crystal; symmetry; system; experiment; method; result
CsZr₁₂Si₁₂Te₇Se₅I; Amm2, orthorhombic; -; -; r2SCAN+rVV10; "density ρ 5.84 g cm⁻³; decomposition energy (negative if stable) 10 meV atom⁻¹; cohesion energy 5.36 eV per atom; D(EF) 0.15 per eV per atom"
Sc7Ta2N7; P4/nmm; -; -; r²SCAN; "density ρ 6.52 g cm⁻³; decomposition energy (negative if stable) 36 meV atom⁻¹; cohesion energy 6.72 eV per atom; D(EF) 0.26 per eV per atom"
Zr₂Al₃C₃Bi₂; P6₃/mmc, hexagonal; -; -; r2SCAN+rVV10; "density ρ 7.12 g cm⁻³; decomposition energy (negative if stable) 114 meV atom⁻¹; cohesion energy 5.54 eV per atom; D(EF) 0.23 per eV per atom"
Nb₃C₂Se₂; P6₃mc, hexagonal; -; -; r2SCAN+rVV10; "density ρ 7.09 g cm⁻³; decomposition energy (negative if stable) 65 meV atom⁻¹; cohesion energy 6.67 eV per atom; D(EF) 0.50 per eV per atom"
K₂CdSnO₄; I-4, tetragonal; -; -; r²SCAN; "density ρ 4.30 g cm⁻³; decomposition energy (negative if stable) 45 meV atom⁻¹; cohesion energy 3.78 eV per atom"
Pd₃Be₂P; P4/mmm, tetragonal; -; -; GGA-PBEsol; "density ρ 7.58 g cm⁻³; D(EF) 0.26 per eV per atom"
CoNi₃Pt₂; C2/m, monoclinic; -; -; r²SCAN; "density ρ 13.85 g cm⁻³; decomposition energy (negative if stable) 44 meV atom⁻¹; cohesion energy 5.08 eV per atom; D(EF) 0.83 per eV per atom"
BiAsS₃; P2₁/c, monoclinic; -; -; r2SCAN+D4; "density ρ 5.13 g cm⁻³; decomposition energy (negative if stable) 40 meV atom⁻¹"
MnGeO₄; Cmmm, orthorhombic; -; -; r²SCAN; "density ρ 5.72 g cm⁻³; decomposition energy (negative if stable) 5 meV atom⁻¹; cohesion energy 4.99 eV per atom"
ScCu₂Si₂; I4/mmm, tetragonal; -; -; LDA; "density ρ 5.48 g cm⁻³; decomposition energy (negative if stable) -39 meV atom⁻¹; D(EF) 0.22 per eV per atom"
Ba9PbBi16O34; P1; -; -; r²SCAN; "density ρ 7.67 g cm⁻³; decomposition energy (negative if stable) 79 meV atom⁻¹; cohesion energy 4.34 eV per atom"
CsKHf₂Ta₃₂Bi₄; P4mm, tetragonal; spin polarization neglected; -; r2SCAN+rVV10; "density ρ 14.85 g cm⁻³; cohesion energy 7.33 eV per atom; D(EF) 1.066 per eV per atom"
TlCoFe₂Te₃; P2₁/m, monoclinic; -; -; r²SCAN; "density ρ 7.61 g cm⁻³; decomposition energy (negative if stable) 56 meV atom⁻¹; cohesion energy 3.43 eV per atom; D(EF) 0.50 per eV per atom"
LiCdAl₃As₄; P-43m, cubic; -; -; r2SCAN+rVV10; "density ρ 4.19 g cm⁻³; decomposition energy (negative if stable) 58 meV atom⁻¹; cohesion energy 3.47 eV per atom"
Ac₅Si₄; P6/mmm, hexagonal; -; -; r²SCAN; "density ρ 7.54 g cm⁻³; decomposition energy (negative if stable) 33 meV atom⁻¹; cohesion energy 4.65 eV per atom; D(EF) 0.74 per eV per atom"
LiAgCuMg₄In₂AlS₁₀; C2, monoclinic; -; -; r²SCAN; "density ρ 3.21 g cm⁻³; decomposition energy (negative if stable) 21 meV atom⁻¹; cohesion energy 3.84 eV per atom"
Lu2AgZn; Fm-3m; -; -; r²SCAN; "density ρ 10.10 g cm⁻³; decomposition energy (negative if stable) 11 meV atom⁻¹; cohesion energy 3.59 eV per atom; D(EF) 0.58 per eV per atom"
K₂ZnTe₂; P4₂/mcm, tetragonal; -; -; r2SCAN+rVV10; "density ρ 3.84 g cm⁻³; cohesion energy 2.70 eV per atom"
Ca₃Ga₃Ge₂SbO₁₄; P321, trigonal; -; -; GGA-PBEsol; "density ρ 4.69 g cm⁻³; decomposition energy (negative if stable) 13 meV atom⁻¹"
BiSbO₂S; P2₁, monoclinic; -; -; r²SCAN; "density ρ 5.94 g cm⁻³; decomposition energy (negative if stable) 21 meV atom⁻¹; cohesion energy 3.75 eV per atom"
NbPt; P4/nmm; -; -; r²SCAN; "density ρ 14.62 g cm⁻³; cohesion energy 6.65 eV per atom; D(EF) 0.634 per eV per atom"
Hg₄CdTeS₄; I-4, tetragonal; -; -; r2SCAN+rVV10; "density ρ 7.18 g cm⁻³; decomposition energy (negative if stable) 39 meV atom⁻¹; cohesion energy 2.21 eV per atom"
Hf9Re4Co; P63/mmc; -; -; r²SCAN; "density ρ 15.01 g cm⁻³; decomposition energy (negative if stable) -54 meV atom⁻¹; cohesion energy 6.93 eV per atom; D(EF) 0.64 per eV per atom"
La₂Y₂O₄TeF₂; I4/mmm, tetragonal; -; -; r²SCAN; "density ρ 5.96 g cm⁻³; decomposition energy (negative if stable) 43 meV atom⁻¹; cohesion energy 6.62 eV per atom"
ZrMoO5; C2/c; -; -; r²SCAN; "density ρ 3.84 g cm⁻³; decomposition energy (negative if stable) 88 meV atom⁻¹; cohesion energy 6.35 eV per atom"
Ag₅Cr₃O₁₂; P-3m1, trigonal; -; -; r²SCAN; "density ρ 5.58 g cm⁻³; decomposition energy (negative if stable) 23 meV atom⁻¹; cohesion energy 4.12 eV per atom; D(EF) 0.26 per eV per atom"
Al2SiO5; C2/c; -; Al2SiO5 (andalusite, Pnnm): density 3.2 g/cm³; r²SCAN; "density ρ 4.10 g cm⁻³; cohesion energy 6.31 eV per atom"
MgNiPt₄Zn₄; P-1, triclinic; -; -; r²SCAN; "density ρ 13.39 g cm⁻³; decomposition energy (negative if stable) 20 meV atom⁻¹; cohesion energy 4.10 eV per atom; D(EF) 0.24 per eV per atom"
RuRh₅Pd₄Al₈Ge₂; I-4m2, tetragonal; -; -; r²SCAN; "density ρ 7.66 g cm⁻³; decomposition energy (negative if stable) 84 meV atom⁻¹; cohesion energy 5.18 eV per atom; D(EF) 0.22 per eV per atom"
Ag₁₆Cd₈Ge₇RuS₃₂; P1, triclinic; -; -; r2SCANh; "density ρ 4.81 g cm⁻³; decomposition energy (negative if stable) 34 meV atom⁻¹"
Nd₃Si₆N₁₁; P2₁/c, monoclinic; -; -; r²SCAN; "density ρ 5.13 g cm⁻³; decomposition energy (negative if stable) 42 meV atom⁻¹"
MnCo₃Si₆; Immm, orthorhombic; -; -; r²SCAN; "density ρ 5.73 g cm⁻³; decomposition energy (negative if stable) 43 meV atom⁻¹; cohesion energy 4.91 eV per atom; D(EF) 0.36 per eV per atom"